DFT results

CuMnIn₂Te₄ (I-42m) by r2SCAN+rVV10 -> average QTAIM charge of Cu 0.24 e, average QTAIM charge of Mn 0.88 e, average QTAIM charge of In 0.72 e, average QTAIM charge of Te -0.64 e
Ca₂CuGeSi₂ (Fmmm) by r2SCAN -> average QTAIM charge of Ca 1.41 e, average QTAIM charge of Cu -0.55 e, average QTAIM charge of Ge -1.04 e, average QTAIM charge of Si -0.61 e
Sr₃In₂Ga₄ (C2/m) by r2SCAN -> average QTAIM charge of Sr 1.39 e, average QTAIM charge of In -0.68 e, average QTAIM charge of Ga -0.71 e
KHo(SO₄)₂·H₂O (P2₁/c) by r2SCAN -> average QTAIM charge of K 0.91 e, average QTAIM charge of Ho 2.35 e, average QTAIM charge of H 0.64 e, average QTAIM charge of S 4.10 e, average QTAIM charge of O -1.41 e
YMg₅Au₂ (Immm) by r2SCAN -> average QTAIM charge of Y 1.70 e, average QTAIM charge of Mg 1.14 e, average QTAIM charge of Au -3.67 e
Pd7Ag (Fm-3m) by r2SCAN -> average QTAIM charge of Pd -0.02 e, average QTAIM charge of Ag 0.17 e
Ta2VC2 (R-3m) by r2SCAN -> average QTAIM charge of Ta 1.06 e, average QTAIM charge of V 1.55 e, average QTAIM charge of C -1.83 e
Zn₃InGa₂ (C2/m) by r2SCAN -> average QTAIM charge of Zn 0.03 e, average QTAIM charge of In 0.30 e, average QTAIM charge of Ga -0.19 e
BaMgGeS₄ (Fdd2) by r2SCAN+rVV10 -> average QTAIM charge of Ba 1.54 e, average QTAIM charge of Mg 1.68 e, average QTAIM charge of Ge 1.44 e, average QTAIM charge of S -1.16 e
YSc₂Pd₉ (P4/mmm) by r2SCAN -> average QTAIM charge of Y 1.73 e, average QTAIM charge of Sc 1.67 e, average QTAIM charge of Pd -0.56 e
ZnCrAsO₆ (P4₂nm) by r2SCAN+U -> average QTAIM charge of Zn 1.47 e, average QTAIM charge of Cr 2.20 e, average QTAIM charge of As 2.90 e, average QTAIM charge of O -1.09 e
Pa2Os3Si (R-3m) by r2SCAN -> average QTAIM charge of Pa 1.40 e, average QTAIM charge of Os -1.08 e, average QTAIM charge of Si 0.42 e
La2CuTiO6 (P21/c) by r2SCAN+U -> average QTAIM charge of La 2.16 e, average QTAIM charge of Cu 1.24 e, average QTAIM charge of Ti 2.34 e, average QTAIM charge of O -1.32 e
Al2GeSe4 (Cccm) by r2SCAN -> average QTAIM charge of Al 2.22 e, average QTAIM charge of Ge 0.85 e, average QTAIM charge of Se -1.32 e
GdY₃S₆ (P2₁/m) by r2SCAN -> average QTAIM charge of Gd 1.96 e, average QTAIM charge of Y 2.04 e, average QTAIM charge of S -1.35 e
AgAu₂PS₄ (I222) by r2SCAN+rVV10 -> average QTAIM charge of Ag 0.48 e, average QTAIM charge of Au 0.16 e, average QTAIM charge of P 1.28 e, average QTAIM charge of S -0.52 e
SrMg₄Au₂ (P4₂/mnm) by r2SCAN -> average QTAIM charge of Sr 1.39 e, average QTAIM charge of Mg 1.26 e, average QTAIM charge of Au -3.21 e
MgV₂O₂F₆ (C2) by r2SCAN+U -> average QTAIM charge of Mg 1.80 e, average QTAIM charge of V 2.29 e, average QTAIM charge of O -0.90 e, average QTAIM charge of F -0.76 e
BaSrSnO₄ (Cmcm) by r2SCAN -> average QTAIM charge of Ba 1.54 e, average QTAIM charge of Sr 1.62 e, average QTAIM charge of Sn 2.54 e, average QTAIM charge of O -1.42 e
ZrPt₅Zn₄ (P4/mmm) by r2SCAN -> average QTAIM charge of Zr 1.64 e, average QTAIM charge of Pt -0.86 e, average QTAIM charge of Zn 0.67 e
Pd₅Sn₃ (Cmmm) by r2SCAN -> average QTAIM charge of Pd -0.41 e, average QTAIM charge of Sn 0.69 e
Pd₇AgSb₂ (I4/mmm) by r2SCAN -> average QTAIM charge of Pd -0.21 e, average QTAIM charge of Ag 0.14 e, average QTAIM charge of Sb 0.65 e
MgHf2Pd9 (P4/mmm) by r2SCAN -> average QTAIM charge of Mg 1.60 e, average QTAIM charge of Hf 1.85 e, average QTAIM charge of Pd -0.59 e
Pd₂Au₈Zn (C2/m) by r2SCAN -> average QTAIM charge of Pd 0.06 e, average QTAIM charge of Au -0.11 e, average QTAIM charge of Zn 0.74 e
KCr5Se8 (C2/m) by r2SCAN -> average QTAIM charge of K 0.85 e, average QTAIM charge of Cr 1.26 e, average QTAIM charge of Se -0.89 e
CrCoRuAl (F-43m) by r2SCAN -> average QTAIM charge of Cr 0.80 e, average QTAIM charge of Co -0.82 e, average QTAIM charge of Ru -1.91 e, average QTAIM charge of Al 1.93 e
Ca₄CuAgN₂ (Amm2) by r2SCAN -> average QTAIM charge of Ca 1.38 e, average QTAIM charge of Cu -0.70 e, average QTAIM charge of Ag -0.84 e, average QTAIM charge of N -1.99 e
CeAuGe (P6₃mc) by r2SCAN -> average QTAIM charge of Ce 1.62 e, average QTAIM charge of Au -1.06 e, average QTAIM charge of Ge -0.57 e
Cs4Re6S13 (C2/c) by r2SCAN+rVV10 -> average QTAIM charge of Cs 0.82 e, average QTAIM charge of Re 0.99 e, average QTAIM charge of S -0.71 e
BaSr₂CaPt (P4/mmm) by r2SCAN -> average QTAIM charge of Ba 0.50 e, average QTAIM charge of Sr 0.99 e, average QTAIM charge of Ca 0.56 e, average QTAIM charge of Pt -2.79 e
NbNiRhIr (Pmmm) by r2SCAN -> average QTAIM charge of Nb 1.52 e, average QTAIM charge of Ni -0.06 e, average QTAIM charge of Rh -0.54 e, average QTAIM charge of Ir -0.92 e
Tl₄TiSe₄ (P2₁/c) by r2SCAN+rVV10 -> average QTAIM charge of Tl 0.53 e, average QTAIM charge of Ti 1.65 e, average QTAIM charge of Se -0.94 e